DFT results

When an inhibitor layer of aniline (bound by aniline → C6H6N* + H*, opening a bond of the surface) on Si(100)-2×1 fully covered by H–Si–Si–OH dimers with the same orientation along the row (1.18 nm² periodic slab model) is calculated with rev-vdW-DF2//r2SCAN+rVV10 (remark: r2SCAN+rVV10 missed its lab check on layers' densities and losses; this layer may not form), the saturation packing density, limited by available sites or by a loss of over 0.5 eV in energy gain relative to the first molecule is 2.5 molecules per nm².

When an inhibitor layer of aniline (bound by aniline → C6H6N* + ½ H2) on bare W(110) (1.48 nm² cell) is calculated with rev-vdW-DF2//r2SCAN+rVV10 (remark: r2SCAN+rVV10 missed its lab check on layers' densities and losses; the full layer's count is a toss-up), the saturation packing density, limited by available sites or by a loss of over 2.0 eV in energy gain relative to the first molecule is 2.7 molecules per nm².

When an inhibitor layer of methanesulfonic acid (bound by MeSO3H + OH* → CH3SO3* + H2O) on methylated a-SiO2 representing SiOCH, with surface densities of 2.8 nm⁻² for Si-CH3 and 1.4 nm⁻² for OH (1.45 nm² periodic slab model) is calculated with r2SCAN+rVV10 (remark: this method missed its lab check on layers' densities and losses; another form might fill its gaps; one patch of a glass that a learned potential made; the slab may have a lower form), the saturation packing density, limited by available sites or by a loss of over 0.5 eV in energy gain relative to the first molecule is 0.7 molecules per nm².

We ran r2SCAN+rVV10 on an inhibitor layer of isopropanol (bound by iPrOH + OH* → C3H7O* + H2O) on amorphous Al2O3 with 7.2 OH per nm² (1.11 nm² cell) (remark: this method missed its lab check on layers' densities and losses; one patch of a glass that a learned potential made; the slab has a lower form) and found that its saturation packing density, limited by available sites or by a loss of over 0.6 eV in energy gain relative to the first molecule is 3.6 molecules per nm².

We ran r2SCAN+rVV10 on an inhibitor layer of methoxytrimethylsilane (bound by SiMe3(OMe) → SiC4H11O* + ½ H2) on bare TiN(100) (1.78 nm² cell) (remark: this method missed its lab check on layers' densities and losses; its electronic state is in doubt; this layer may not form) and found that its saturation packing density, limited by available sites or by a loss of over 0.5 eV in energy gain relative to the first molecule is 2.2 molecules per nm².

We ran optB88-vdW//r2SCAN+rVV10 on an inhibitor layer of imidazole (bound by imidazole + OH* → C3H3N2* + H2O) on amorphous HfO2 with 6.7 OH per nm² (1.19 nm² cell) (remark: r2SCAN+rVV10 missed its lab check on layers' densities and losses; one patch of a glass that a learned potential made; the full layer is unfavourable at 200 °C and 100 Pa) and found that its saturation packing density, limited by available sites or by a loss of over 0.5 eV in energy gain relative to the first molecule is 3.3 molecules per nm².

When an inhibitor layer of pentanenitrile (bound by BuCN → C5H8N* + ½ H2) on bare Mo(110) surface (1.54 nm² periodic slab model) is calculated with r2SCAN+rVV10 (remark: this method missed its lab check on layers' densities and losses), the saturation packing density, limited by available sites or by a loss of over 2.0 eV in energy gain relative to the first molecule is 2.6 molecules per nm².

We ran rev-vdW-DF2//r2SCAN+rVV10 on an inhibitor layer of aniline (bound by aniline → C6H6N* + ½ H2) on bare Cu(110) surface (1.08 nm² periodic slab model) (remark: r2SCAN+rVV10 missed its lab check on layers' densities and losses) and found that its saturation packing density, limited by available sites or by a loss of over 0.9 eV in energy gain relative to the first molecule is 3.7 molecules per nm².